First-principles data

cubic ordered Ga0.875Al0.125As [F-43m], Ca_Ga, site 24g of an ordered alloy, 4 As neighbours, ⟨d⟩ = 2.46 Å by r²SCAN with HSE06 band edges (remark: this method missed its lab check) -> upper limit of the stable charge-state range 0.00 e, lower end of the stable charge-state range -1 e
trigonal tungsten hemicarbide [P-31m], yttrium impurity atoms dissolved, chemical potentials bounded by the elemental phases or spontaneous vacancy formation, competing compounds not considered by r2SCAN (remark: this method missed its lab check) -> equilibrium E_a for W-vacancy-assisted diffusion from the ground-state site, W-rich 4.26 eV, equilibrium E_a for W-vacancy-assisted diffusion from the ground-state site, C-rich 4.22 eV
GaN(10-10) (clean surface), Ga atom (bonded to 3 C, and to N of the surface) of intact adsorbed GaMe3, coverage = 1.01/nm2 by HSE06 ΔSCF on r²SCAN+rVV10 geometries (remark: not checked against measurements; at best metastable, as a reacted form is lower) -> ΔBE(Ga 2p3/2) relative to Ga bonded to 3 C in GaMe3(g) -2.31 eV
cubic titanium(IV) carbide [Fm-3m], diffusion of interstitial Cl, ground state Cl on a C site with the C atom pushed out, 1 bar Cl2, dilute limit, no compound formation by r²SCAN + harmonic transition-state theory (remark: not checked against measurements; the lowest interstitial has a host atom off its site, which may take a high barrier to reach; the small cell strains the saddle, raising its energy; a lower path may have been missed) -> base-10 logarithm of the permeability in atoms per meter per second at 100 °C -112.2, base-10 logarithm of the permeability in atoms per meter per second at 400 °C -53.8, base-10 logarithm of the permeability in atoms per meter per second at 800 °C -26.6